Compound; Space group; Functional; Energy above hull [meV/atom]; Cohesive energy [eV/atom]; Density [g/cm³]
C30H32N6O2; P-1; r2SCAN+rVV10; 207; 4.92; 1.37
monoclinic MgZr4(PO4)6; Pc; r²SCAN; 6; 6.19; 3.21